First-principles data

Within r2SCAN, ZrV2Ga2 (I4/mmm) is found to have an interband part of Im ε(ω) at a photon energy of 3 eV of 15 and an interband part of Im ε(ω) at a photon energy of 5 eV of 7.9. Within r2SCAN, MgRhAs (No. 189) is found to have a Rh 4d partial density of states at the Fermi level per eV per Rh atom of 0.52, an As 4s partial density of states at the Fermi level per eV per As atom of 0.042 and an As 4p partial density of states at the Fermi level per eV per As atom of 0.26. TaV5S2 (No. 71) was studied in r2SCAN, where its optical dielectric constant (real part, 633 nm) equals 6.1 and its optical dielectric constant (imaginary part, 633 nm) equals 25. Within r2SCAN+rVV10, NaUO3Cl (No. 11) is found to have a V_zz at the Na nucleus of -0.49 ×10²¹ V/m², an electric field gradient asymmetry η at the sodium nucleus of 0.56, a modulus of the sodium nuclear quadrupole coupling e²Qq/h of 1.24 MHz, a frequency of the uppermost Na NQR line of 0.653 MHz, a V_zz at the U nucleus of 65.9 ×10²¹ V/m² and an electric field gradient asymmetry η at the uranium nucleus of 0.80. Within r2SCAN, Li2MgTiO4 (No. 119) is found to have an electron effective mass m* of 0.85 m0. ScTiN2 (No. 166) was studied in r2SCAN, where its 3d-projected electron count per Sc site in the occupied bands equals 1.5, its Sc 3d-band center vs. E_F (occupied states) equals -4.20 eV, its 3d-projected electron count per Ti site in the occupied bands equals 2.3, its Ti 3d-band center vs. E_F (occupied states) equals -4.03 eV, its 2p-projected electron count per N site in the occupied bands equals 4.2 and its N 2p-band center vs. E_F (occupied states) equals -4.74 eV. Ba3As2S7 (No. 15) was studied in r2SCAN+rVV10, where its effective electron mass at 20° to the [10−1] direction equals 1.4 m0, its m_e*[010] equals 2.9 m0 and its electron effective mass along [101] equals 4.8 m0. Within r2SCAN + SOC, K3Y2BiS6 (No. 12) is found to have a valence-band spin splitting Δ_v of 0.00 meV, a coefficient α of the SOC-induced valence-band spin splitting of 0.00 eV Å, a CB spin splitting of 0.00 meV and a spin-splitting parameter α of the conduction band of 0.00 eV Å. Within r2SCAN+U, KSr2UO5 (No. 71) is found to have a minimum U–O interatomic distance of 2.14 angstrom, a minimum Sr–O interatomic distance of 2.41 angstrom and a minimum K–O interatomic distance of 3.14 angstrom. C9H7BrCl3N3 (No. 4) was studied in r2SCAN+rVV10 shifted to the HSE06 gap, where its refractive index n along [010] at λ = 589 nm equals 1.66, its refractive index at 589 nm in a direction 34° from the a axis equals 1.92 and its refractive index at 589 nm at 13° to the c axis equals 2.05. MoSeS (P-6m2) was studied in r2SCAN+rVV10, where its K/μ equals 1.45, its longitudinal speed of sound equals 4.18 km/s, its sound velocity v_T (shear mode) equals 2.51 km/s, its average sound velocity equals 2.77 km/s, its Debye temperature T_D equals 308 K and its κ_ph,min equals 0.71 W m⁻¹ K⁻¹. Within r2SCAN, Sr2SbO2Se2 (No. 12) is found to have a V_zz at the Se nucleus of -22.3 ×10²¹ V/m² and an electric field gradient asymmetry η at the selenium nucleus of 0.23.